tetragonal CeB4 (space group P4/mbm) by r2SCAN+rVV10 → bulk modulus 184 GPa
monoclinic Ta2NbTe6 (space group C2/m) by r2SCAN+rVV10 → bulk modulus 40 GPa
2H-SnS2 by r2SCAN+rVV10 → bulk modulus 36 GPa [lab value: bulk modulus = 29 GPa (berndtite, single crystal, linear P-V fit to 5 GPa, static compression)]
orthorhombic ZnInAsTe (space group Pmn21) by r2SCAN+rVV10 → bulk modulus 55 GPa
triclinic KFeH4P4O14 (space group P-1) by r2SCAN+rVV10 → bulk modulus 41 GPa
monoclinic BiBO3 (space group P21/c) by r2SCAN → bulk modulus 62 GPa
tetragonal Y3GaTe2 (space group I4/mmm) by r2SCAN → bulk modulus 60 GPa
hexagonal Hf3Ru3SiP2 (space group P-62m) by r2SCAN → bulk modulus 230 GPa
hexagonal Y2In (space group P63/mmc) by r2SCAN → bulk modulus 56 GPa
CdAu2SiSe2S2 (space group C2) by r2SCAN+rVV10 → bulk modulus 44 GPa
hexagonal V2PtC (space group P63/mmc) by r2SCAN → bulk modulus 259 GPa
tetragonal SrMn2As2 (space group I4/mmm) by r2SCAN → bulk modulus 51 GPa
PdIn16Nb15O48 (space group P1) by r2SCAN+rVV10 → bulk modulus 51 GPa
C6H12O8·H2O (space group P-1) by r2SCAN+rVV10 → bulk modulus 23 GPa
hexagonal AlHf4N3 (space group P63/mmc) by r2SCAN → bulk modulus 205 GPa
hexagonal TiAl2 (space group P63/mmc) by r2SCAN → bulk modulus 122 GPa
trigonal SmCrTeO6 (space group P-31c) by r2SCAN+U+rVV10 → bulk modulus 162 GPa
orthorhombic La2Ga4O9 (space group Pbam) by r2SCAN → bulk modulus 119 GPa
Mo2AlC MAX phase by r2SCAN → bulk modulus 209 GPa
Ga2TeSe (space group P-6m2) by r2SCAN+rVV10 → bulk modulus 29 GPa
triclinic Hf15WO32 (space group P1) by r2SCAN → bulk modulus 229 GPa
cubic double perovskite Ba2YNbO6 by r2SCAN → bulk modulus 148 GPa
CaIn2O4 (space group Pnma) by r2SCAN → bulk modulus 150 GPa
orthorhombic AgMgGaSe3 (space group C2221) by r2SCAN → bulk modulus 54 GPa